DFT results

- SiH3Cl adsorbed on Si-terminated CoSi2(111) precovered with 3.4 acac per nm², 1.49 nm² cell, acac: acetylacetonate: RPBE//rev-vdW-DF2 (remark: the same calculation in rev-vdW-DF2 missed its lab check on clean surfaces; the layer has a lower arrangement that the search missed) adsorption energy (negative if bound) 0.12 eV
- MoO2(acac)2 adsorbed on Mo(110) precovered with 1.1 acac per nm², 1.75 nm² cell, acac: acetylacetonate: r2SCAN+rVV10//rev-vdW-DF2 (remark: the same calculation in rev-vdW-DF2 missed its lab check on clean surfaces; the program warned about an electronic state; the search may have missed a lower arrangement of the layer) adsorption energy (negative if bound) -6.91 eV
- O2(ads) → 2 O(ads) on acac-covered Rh(211) (1.7 ligands nm⁻²), 1.78 nm² cell, acac: acetylacetonate: r2SCAN+rVV10//rev-vdW-DF2 (remark: the same calculation in rev-vdW-DF2 missed its lab check on clean surfaces' barriers; the slab's lower magnetic state isn't used) reverse activation barrier from the separately adsorbed products 2.87 eV
- Sn(NMe2)4 adsorbed on bare GaN(10-10), molecularly adsorbed at 1.01 per nm²: r2SCAN+rVV10 shortest bond from adsorbate Sn to surface N 2.12 Å, shortest bond from adsorbate N to surface Ga 1.96 Å, largest change in Sn-N bond length on adsorption 0.352 Å, largest change in C-N bond length on adsorption 0.029 Å, largest change in C-H bond length on adsorption -0.010 Å
- amorphous form of Ga2O3, Ga atom (bonded to 4 O; 3.41 Å from the defect) at an O vacancy (charge 0; the missing O was bonded to 3 Ga; nearest metals Ga at 1.4 Å, Ga at 1.5 Å, Ga at 2.8 Å, Ga at 3.2 Å and Ga at 3.3 Å): DFT-r2SCAN (remark: such values missed their lab check; a learned potential made the glass) quadrupole coupling C_Q of ⁷¹Ga 10.5 MHz, field-gradient asymmetry η 0.71
- a-In-Ga-O (cation ratio In:Ga = 2:1), O atom (of a hydroxyl; neighbours In at 2.09 Å (which has 7 O), In at 2.19 Å (6 O), In at 2.36 Å (6 O); H at 1.006 Å; 1.01 Å from the defect) at interstitial H (charge +1; as a hydroxyl; nearest metals In at 2.3 Å, In at 2.5 Å, In at 2.8 Å, In at 2.8 Å and In at 2.8 Å), 1 eV broadening, energies calibrated against the measured ZnO peak: r2SCAN with half a core hole (remark: such values missed their lab check; a learned potential made the glass) onset of the O K-edge absorption (where the cross-section reaches 0.25 Mb) 533.11 eV, centroid of the O K-edge absorption (over 528 to 548 eV) 540.36 eV, peak energy of the O K-edge absorption (1st of 2 peaks) 534.5 eV, peak energy of the O K-edge absorption (2nd of 2 peaks) 541.1 eV
- amorphous In-Ga-Zn oxide (In:Ga:Zn = 3:2:1), In atom (bonded to 5 O; 3.22 Å from the defect) at an O vacancy (charge +2; the missing O was bonded to 4 In; nearest metals In at 2.3 Å, In at 2.5 Å, In at 2.6 Å, In at 2.9 Å and In at 3.2 Å): DFT-r2SCAN (remark: such values missed their lab check, which had only other elements; a learned potential made the glass) quadrupole coupling C_Q of ¹¹⁵In 115 MHz, field-gradient asymmetry η 0.74
- a-In-Ga-O (cation ratio In:Ga = 1:2), O atom (of a hydroxyl; neighbours Ga at 1.87 Å (which has 4 O), Ga at 2.20 Å (5 O), Ga at 2.31 Å (5 O); H at 1.008 Å; 1.01 Å from the defect) at interstitial H (charge +1; as a hydroxyl; nearest metals Ga at 2.2 Å, Ga at 2.4 Å, Ga at 2.7 Å, Ga at 2.7 Å and Ga at 2.8 Å), 1 eV broadening, energies calibrated against the measured ZnO peak: LAK with a full core hole on r2SCAN geometries (remark: such values missed their lab check; a learned potential made the glass; includes a lasting rearrangement of the glass) onset of the O K-edge absorption (where the cross-section reaches 0.25 Mb) 534.09 eV, centroid of the O K-edge absorption (over 528 to 548 eV) 539.65 eV, peak energy of the O K-edge absorption (1st of 2 peaks) 536.1 eV, peak energy of the O K-edge absorption (2nd of 2 peaks) 539.0 eV
- otherwise clean Ge(001)-2x1, the first atom's dimer partner being one P atom, reaction Cl* + H* → HCl(g) (recombinative desorption) at neighbouring atoms of two dimers in one row (Ge-Cl and Ge-H), surface cell area 2.56 nm²: transition-state theory on rev-vdW-DF2//r2SCAN+rVV10 (remark: r2SCAN+rVV10 missed its lab check on barriers; the products lie above the transition state) log10 of the rate constant of crossing the barrier in s⁻¹ (300 °C) 0.3, log10 of the rate constant of crossing the barrier in s⁻¹ (400 °C) 2.3, log10 of the rate constant of crossing the barrier in s⁻¹ (500 °C) 3.8
- amorphous In-Ga-Zn oxide (In:Ga:Zn = 2:3:1), O atom (bonded to 1 In, 1 Ga and 1 Zn; to 1 In, 1 Ga and 2 Zn without the defect; 3.98 Å from the defect) at interstitial H (charge +1; as a hydroxyl; nearest metals Ga at 2.5 Å, Zn at 2.6 Å, Zn at 2.8 Å, In at 2.9 Å and In at 2.9 Å): HSE06 on r2SCAN geometries (remark: such values missed their lab check; a learned potential made the glass) quadrupole coupling C_Q of ¹⁷O 5.06 MHz
- cubic BN, N-site vacancy (VN), spin-polarized, total moment 0 μB at charge state +3 and 1 μB at charge state +2: DFT-HSE06 transition level above valence band (+3/+2) 0.49 eV, transition level below conduction band (+3/+2) 5.30 eV
- wurtzite ZnO, pair made of a Mg-for-Zn substitution and a Sn-for-Zn substitution (MgZn–SnZn), charge +1, spin 1/2, about Cs symmetry, nucleus: O with 1 Sn at 2.02 Å and 3 Zn at 2.04 to 2.05 Å, 2.02 Å from the atom with the most spin, mean of 2 alike: DFT-HSE06 (remark: probably depends on the cell's size) principal ¹⁷O hyperfine value (smallest in size) -129 MHz, principal ¹⁷O hyperfine value (middle in size) -130 MHz, principal ¹⁷O hyperfine value (largest in size) -162 MHz, core-polarization part of the isotropic ¹⁷O hyperfine coupling 5.20 MHz
- H2 adsorbed on Ir(111) precovered with 7.8 NH per nm², 1.03 nm² cell: rev-vdW-DF2 (remark: the layer rearranges into a lower form than its reference) H-H bond length within the adsorbate 0.76 Å
- hexagonal La2O3 in P-3m1, Co on La's site, net spin 6 μB at charge +2 and 5 μB at charge +1: DFT-HSE06 (remark: the same atoms are lower as another defect; the spin is unsure; from an extrapolated curve; such values missed their lab check) relaxation energy (charge +2, from the geometry of charge +1) 1.00 eV, Huang Rhys factor (charge +2, from the geometry of charge +1) 38
- the reaction Si3H8* → SiH3SiH2SiH2* + H* on Si-terminated Mo3Si(110) precovered with 3.7 N(CH3)2 per nm², 1.35 nm² cell: harmonic transition-state theory on r2SCAN+rVV10//rev-vdW-DF2 (remark: the same calculation in rev-vdW-DF2 missed its lab check on clean surfaces' barriers; the layer rearranges into a higher form than its reference, and a lower one may exist; the search may have missed a lower arrangement of the layer) log10 of the backward rate constant in s⁻¹ (300 °C, per site at unit coverages) 7.6, log10 of the reaction probability per collision from the gas (300 °C, if the layer doesn't block it) 0.0
- AlP in F-43m, Si_P at the P core of the 30° Shockley partial dislocation, Burgers vector 1/6⟨112⟩, line along ⟨110⟩, glide plane (111), core structure: glide set, with its core atoms paired along the line, one defect per 15.5 Å of line: HSE06 on r2SCAN geometries (remark: the same calculation in r2SCAN missed its lab check in Si; includes the potential of a charged line, which depends on the cell) binding energy to the dislocation (positive if they attract, charge -1) 1.13 eV